Simulation summary

When the phosphorus-oxygen pair (P_{Si}–O_{N}) in β-trisilicon tetranitride (space group P6_3/m, no. 176) (charge +1, spin 1/2, on the N site with 3 Si at a mean 1.73 Å, about Cs symmetry, nucleus: N with 1 P at 1.65 Å and 2 Si at 1.78 Å, 1.65 Å from the atom with the most spin) is calculated with HSE06 hybrid DFT (remark: this charge is never the stable one), the nitrogen-14 hyperfine interaction tensor eigenvalue closest to zero is -0.14 MHz, the ¹⁴N principal hyperfine coupling constant (middle by magnitude) is -0.31 MHz, the largest-magnitude principal value of the ¹⁴N hyperfine tensor is 23.1 MHz and the core polarisation term of the ¹⁴N isotropic HFCC is -7.59 MHz.